First-principles data

## a-Si41Sb15Te44 (at.%)
r2SCAN meta-GGA results
remark: a learned potential made the glass
static dielectric constant: 16.3